Simulation summary

1T-titanium disulphide [P-3m1], hole carriers
functional: HSE06 + spin-orbit coupling
maximum power factor per unit relaxation time (PF/τ) for Seebeck magnitudes ≥ 100 μV/K at 300 K: 9.9 ×10¹⁰ W/(m K² s)

orthorhombic calcium selenate [Cmce], conduction-band electrons
functional: r2SCAN + spin-orbit coupling
peak thermoelectric power factor per relaxation time at 300 K: 3.1 ×10¹⁰ W/(m K² s)
peak thermoelectric power factor per relaxation time at 600 K: 8.4 ×10¹⁰ W/(m K² s)
peak thermoelectric power factor per relaxation time at 900 K: 15 ×10¹⁰ W/(m K² s)

orthorhombic Ba4Te3Se [Cmmm], hole carriers
functional: HSE06 + spin-orbit coupling
peak thermoelectric power factor per relaxation time at 300 K: 6.5 ×10¹⁰ W/(m K² s)
peak thermoelectric power factor per relaxation time at 600 K: 20 ×10¹⁰ W/(m K² s)
peak thermoelectric power factor per relaxation time at 900 K: 34 ×10¹⁰ W/(m K² s)

monoclinic Ca5SnS6 [C2/m], hole carriers
functional: HSE06 + spin-orbit coupling
peak thermoelectric power factor per relaxation time at 300 K: 13 ×10¹⁰ W/(m K² s)
peak thermoelectric power factor per relaxation time at 600 K: 19 ×10¹⁰ W/(m K² s)
peak thermoelectric power factor per relaxation time at 900 K: 19 ×10¹⁰ W/(m K² s)

monoclinic Ba3Zn2As4 [C2/m], conduction-band electrons
functional: HSE06 + spin-orbit coupling
peak thermoelectric power factor per relaxation time at 300 K: 4.5 ×10¹⁰ W/(m K² s)
peak thermoelectric power factor per relaxation time at 600 K: 8.6 ×10¹⁰ W/(m K² s)
peak thermoelectric power factor per relaxation time at 900 K: 12 ×10¹⁰ W/(m K² s)

AsOF [Cc], electrons
functional: HSE06 + spin-orbit coupling
maximum power factor per unit relaxation time (PF/τ) for Seebeck magnitudes ≥ 100 μV/K at 300 K: 22 ×10¹⁰ W/(m K² s)

orthorhombic Mg2InPN4 [Pmn21], hole carriers
functional: r2SCAN + spin-orbit coupling
peak thermoelectric power factor per relaxation time at 300 K: 14 ×10¹⁰ W/(m K² s)
peak thermoelectric power factor per relaxation time at 600 K: 24 ×10¹⁰ W/(m K² s)
peak thermoelectric power factor per relaxation time at 900 K: 32 ×10¹⁰ W/(m K² s)

hexagonal Mg8ZnN6 [P63/mcm], conduction-band electrons
functional: HSE06 + spin-orbit coupling
peak thermoelectric power factor per relaxation time at 300 K: 1.8 ×10¹⁰ W/(m K² s)
peak thermoelectric power factor per relaxation time at 600 K: 5.1 ×10¹⁰ W/(m K² s)
peak thermoelectric power factor per relaxation time at 900 K: 9.1 ×10¹⁰ W/(m K² s)

Zn3O(SO4)2 [Cmcm], holes
functional: r2SCAN + spin-orbit coupling
peak thermoelectric power factor per relaxation time at 300 K: 6.2 ×10¹⁰ W/(m K² s)
peak thermoelectric power factor per relaxation time at 600 K: 10 ×10¹⁰ W/(m K² s)
peak thermoelectric power factor per relaxation time at 900 K: 12 ×10¹⁰ W/(m K² s)

monoclinic PdSe2O5 [C2/c], hole carriers
functional: r2SCAN + spin-orbit coupling
remark: The undoped crystal's own electrons and holes change the coefficient by 10 μV/K or more up to 10¹⁸ per cm³ at 900 K, and the second set's often at heavier doping and lower temperature too. Those values hang on the gap, and on giving electrons and holes the same relaxation time. r2SCAN usually makes a gap too narrow. HSE06 gives these bands a gap of 2.84 eV
peak thermoelectric power factor per relaxation time at 300 K: 17 ×10¹⁰ W/(m K² s)
peak thermoelectric power factor per relaxation time at 600 K: 23 ×10¹⁰ W/(m K² s)
peak thermoelectric power factor per relaxation time at 900 K: 24 ×10¹⁰ W/(m K² s)

Cs3TiF7 [P4/mbm], electrons
functional: HSE06 + spin-orbit coupling
remark: The electrons are so heavy that they may hop rather than move in bands, which the calculation assumes
peak thermoelectric power factor per relaxation time at 300 K: 1.1 ×10¹⁰ W/(m K² s)
peak thermoelectric power factor per relaxation time at 600 K: 0.63 ×10¹⁰ W/(m K² s)
peak thermoelectric power factor per relaxation time at 900 K: 0.43 ×10¹⁰ W/(m K² s)

MoSi2-type OsAl2, hole carriers
functional: HSE06 + spin-orbit coupling
maximum power factor per unit relaxation time (PF/τ) for Seebeck magnitudes ≥ 100 μV/K at 300 K: 9.4 ×10¹⁰ W/(m K² s)
maximum power factor per unit relaxation time (PF/τ) for Seebeck magnitudes ≥ 100 μV/K at 600 K: 36 ×10¹⁰ W/(m K² s)

tetragonal Zn3WN4 [I-42m], conduction-band electrons
functional: HSE06 + spin-orbit coupling
maximum power factor per unit relaxation time (PF/τ) for Seebeck magnitudes ≥ 100 μV/K at 300 K: 8.3 ×10¹⁰ W/(m K² s)

AgBi2InS5 [Cmc21], electrons
functional: r2SCAN + spin-orbit coupling
remark: The undoped crystal's own electrons and holes change the coefficient by 10 μV/K or more up to 10¹⁸ per cm³ at 900 K, and the second set's often at heavier doping and lower temperature too. Those values hang on the gap, and on giving electrons and holes the same relaxation time. r2SCAN usually makes a gap too narrow. HSE06 gives these bands a gap of 1.51 eV
maximum power factor per unit relaxation time (PF/τ) for Seebeck magnitudes ≥ 100 μV/K at 300 K: 4.6 ×10¹⁰ W/(m K² s)

vlodavetsite (Ca2Al(SO4)2ClF2·4H2O), conduction-band electrons
functional: HSE06 + spin-orbit coupling
peak thermoelectric power factor per relaxation time at 300 K: 3.0 ×10¹⁰ W/(m K² s)
peak thermoelectric power factor per relaxation time at 600 K: 8.3 ×10¹⁰ W/(m K² s)
peak thermoelectric power factor per relaxation time at 900 K: 15 ×10¹⁰ W/(m K² s)

weberite (Na2MgAlF7), conduction-band electrons
functional: r2SCAN + spin-orbit coupling
peak thermoelectric power factor per relaxation time at 300 K: 3.2 ×10¹⁰ W/(m K² s)
peak thermoelectric power factor per relaxation time at 600 K: 8.9 ×10¹⁰ W/(m K² s)
peak thermoelectric power factor per relaxation time at 900 K: 16 ×10¹⁰ W/(m K² s)